Simulation summary

r²SCAN shifted to the HSE06 gap run on orthorhombic NaGdGeO4 (Pnma, orthorhombic) finished: refractive index for 589 nm light polarised parallel to the a-axis = 1.78, refractive index along the b axis at 589 nm = 1.75, refractive index along the c axis at 589 nm = 1.76